{"compound": "calcium ferrite-type CaAl2O4", "space_group": "Pnma", "experiment": "CaAl2O4 (P21/c): density = 2.98 g/cm³", "method": "r²SCAN0", "calculated minimum direct band gap [eV]": 7.94, "mass density [g/cm³]": 4.06, "E_hull (compound itself excluded from the hull) [meV/atom]": 37}